Task: estimate the r2SCAN+rVV10 result for a neutral Ca atom on Ga's site in H-covered GaN(0001)-(2×2) surface with N adatoms (lateral cell area of 1.05 nm²) (remark: this method missed its lab check; the polar slab has an unscreened field).
Answer: segregation energy from the fifth atomic layer to the top atomic layer (a site that bears an adatom) (negative if favourable) -2.42 eV and relative energy of the impurity in the third vs. the fifth atomic layer (negative if the third is more stable) -1.60 eV

Task: estimate the HSE06-D3(BJ)//r2SCAN+rVV10 result for a neutral Zn atom on Ga's site in H-covered GaN(0001)-(2×2) surface with N adatoms (lateral cell area of 1.05 nm²) (remark: r2SCAN+rVV10 missed its lab check; includes a rearrangement of the surface; the polar slab has an unscreened field).
Answer: segregation energy from the fifth atomic layer to the top atomic layer (a site that bears an adatom) (negative if favourable) -1.47 eV

Q: What does r2SCAN+rVV10 give for a neutral Sn atom on Ga's site in clean (2×2)-reconstructed GaN(0001) with gallium adatoms (lateral cell area of 1.05 nm²) (remark: this method missed its lab check; the polar slab has an unscreened field)?
A: The segregation energy from the fifth atomic layer to the top atomic layer (a site that bears an adatom) (negative if favourable) is -2.14 eV, the segregation energy from the fifth atomic layer to the top atomic layer (a threefold site) (negative if favourable) is -2.12 eV and the relative energy of the impurity in the third vs. the fifth atomic layer (negative if the third is more stable) is -0.28 eV.

Task: estimate the HSE06-D3(BJ)//r2SCAN+rVV10 result for a neutral Ga atom on In's site in clean InN(0001)-2×2 with In adatoms (1.30 nm² cell) (remark: r2SCAN+rVV10 missed its lab check).
Answer: segregation energy from the fifth atomic layer to the top atomic layer (a site that bears an adatom) (negative if favourable) 0.06 eV

Task: estimate the rev-vdW-DF2//r2SCAN+rVV10 result for a neutral C atom on N's site in clean GaN(000-1)-2×2 with Ga adatoms (1.05 nm² cell) (remark: r2SCAN+rVV10 missed its lab check; the polar slab has an unscreened field).
Answer: segregation energy from the fifth atomic layer to the top atomic layer (a site that bears an adatom) (negative if favourable) -0.60 eV, segregation energy from the fifth atomic layer to the top atomic layer (a threefold site) (negative if favourable) -0.34 eV and relative energy of the impurity in the third vs. the fifth atomic layer (negative if the third is more stable) -0.30 eV